Simulation summary

When Cs2Na2NpS4 [C2/m] is calculated with r2SCAN+rVV10, the E_above_hull is 44 meV/atom, the atomization energy per atom is 3.89 eV per atom, the volumetric mass density is 4.40 g/cm3 and the formation enthalpy with spin-orbit coupling is -1.550 eV per atom.
We ran r2SCAN+rVV10 on AuCl [P42/ncm] and found that its E_above_hull is 18 meV/atom, its atomization energy per atom is 2.86 eV per atom, its volumetric mass density is 7.95 g/cm3 and its formation enthalpy with spin-orbit coupling is -0.273 eV per atom. As measured, AuCl (I41/amd) has a cohesive energy of 526 kJ/mol (heats of formation), a density of 7.57 g/cm³ and a formation enthalpy of -34 kJ/mol (298 K).
When Sc2O2Te [I4/mmm] is calculated with r2SCAN, the E_above_hull is 47 meV/atom, the atomization energy per atom is 6.21 eV per atom, the volumetric mass density is 5.11 g/cm3 and the formation enthalpy with spin-orbit coupling is -3.002 eV per atom.
We ran r2SCAN on Na3In3GeO8 [R-3m] and found that its E_above_hull is 34 meV/atom, its atomization energy per atom is 4.34 eV per atom and its volumetric mass density is 5.39 g/cm3.